Simulation summary

r2SCAN meta-GGA gives La3NiAu3 (Imm2) a C11 of 92.9 GPa, a C12 of 59.9 GPa, a C13 of 50.2 GPa, a C22 of 106 GPa, a C23 of 69.8 GPa and a C33 of 96.3 GPa. r2SCAN meta-GGA gives Ti3MnCo4 (R-3m) an absorption cross section per particle volume (C_abs/V) for a small sphere immersed in water, 400 to 700 nm of 7.3 μm²/μm³ and an absorption cross section per particle volume (C_abs/V) for a small sphere immersed in water, 700 to 1350 nm of 4.6 μm²/μm³. r2SCAN meta-GGA predicts that orthorhombic Mg2Rh2Ge (Immm) has an ε2 at 3 eV excluding the intraband (Drude) term of 8.2 and an ε2 at 5 eV excluding the intraband (Drude) term of 8.2. r2SCAN meta-GGA gives Nb2V3Fe (R-3m) a modulus of rigidity of 77.7 GPa, a Young modulus of 205 GPa, a Poisson's coefficient ν of 0.32, a mass density of 7.48 g/cm³, a modulus of hydrostatic compression of 192 GPa and an elastic anisotropy (universal index) of 0.06.